First-principles data

[PET-OMAD-S (machine-learned potential)] MgTa2C (space group R-3m): C44 = 64.69 GPa, polycrystalline Poisson's ratio ν (Hill average) = 0.255, longitudinal acoustic velocity (polycrystalline average) = 4.717 km s⁻¹, S-wave velocity of the polycrystalline material = 2.705 km s⁻¹, Debye temperature from elastic wave velocities = 359.9 K
[PBEsol] WMoO6 (space group R3m): lowest zone-center optical phonon frequency (negative if imaginary) = -25.59 1/cm, relative permittivity εr (electronic contribution, averaged over directions) = 5.939, n∞ (orientational average) = 2.437